hydroxylated α-cristobalite SiO$_{2}$(101) (single silanols, 4.9 OH/nm²), band of the torsion of OH bonded to Hf (one mode per cell) at the reacting site after the step Hf-O-H* + SiMe3(NMe2) → Hf-O-SiMe3* + HNMe2 (earlier: HfCl4 binds at O-H and loses Cl as HCl, then H2O replaces the grafted group's Cl with OH, releasing HCl (three times)), cell covering 1.6 square nanometres by DFT-PBEsol (remark: not checked against measurements; another conformer than in r2SCAN+rVV10; a dipole slope is far from the other methods'; the product may have lower forms; less sure, as it couples to atoms that were held; rough, from few k-points) → in-plane infrared intensity I$_{x}$ + I$_{y}$ per cell 35 km/mol